| Formula | Symmetry | System | Functional | Remark | Result |
|---|---|---|---|---|---|
| WTaMoRu₅ | No. 8 | - | DFT (PBEsol) | - | cell volume per atom 14.4 Å^3/atom |
| Sc₃ZrO₆ | No. 11 | - | DFT (r2SCAN) | - | incompressibility 201 GPa |
| tin ditelluride | No. 166 | - | SCAN+rVV10 | - | average DOS within approximately ±0.2 eV of the Fermi level 0.466 states/eV per atom |
| Zr₄SiC₂P (112̄0) | No. 187 | film thickness 6.7 Å | hybrid DFT (HSE06) | doubtful: it includes the strain energy of another functional's geometry | specific surface energy 2.08 J/m² |
| Ba₂Au₄GaGe₃ | No. 115 | neutral barium vacancy defect, periodic cell with 30 atoms | HSE12s | doubtful: the average over energy may be far from the value at the Fermi level itself, and can even change the other way | average DOS within approximately ±0.4 eV of the Fermi level 0.426 states/eV per atom |
| Hf₂TaNb₃N₆ | No. 156 | - | DFT (r2SCAN) | - | lattice constant a 3.019 angstrom; unit-cell parameter c 16.63 angstrom |
| NiTaO₄ | No. 109 | neutral oxygen vacancy defect (next to 2 Ni and 1 Ta), periodic cell with 36 atoms | PBEsol+DMFT | - | largest paramagnetic-state d-shell local moment at long times 1.573 Bohr magnetons; maximum equal-time d-shell moment 1.739 Bohr magnetons |
| Co₄Al₁₃ | No. 58 | mercury-for-aluminum substitution (site 8 of 15), 1-in-78 replacement | HISS | - | average DOS within approximately ±0.4 eV of the Fermi level 0.212 states/eV per atom |
| RbAlSe₂ | No. 40 | - | AM05 | - | theoretical energy band gap 2.73 eV |
| Sc₆AgTe₂ (101̄0) | No. 189 | film thickness 13.5 Å | DFT (r2SCAN) | - | work function φ 3.53 eV |
| alpha-cristobalite GeO2 | P41212 | Br substituting for O, 1 in 16 | DFT (r2SCAN) | - | total spin moment ms of the cell 1 Bohr magnetons; maximum local spin moment 0.155 Bohr magnetons |
| Y₄Ga₂O | No. 139 | - | MACE-MPA-0 (machine-learned potential) | - | E_form -1.23 eV atom⁻¹ |